First-principles data

- trigonal Ga3AlP4 [P3m1, trigonal], +3.6% shear strain between [0001] and [1-100]: PET-MAD-S 1.6+D3(BJ) (machine-learned potential) strain energy per atom 3.418 meV/atom, τ 1.500 GPa
- Rb2HgO2 [I4/mmm], -3% biaxial strain in the (110) plane, other dimensions held: PET-OMat-S+D3(BJ) (machine-learned potential) strain energy per atom 11.99 meV/atom, mean in-plane stress (negative in compression) -2.857 GPa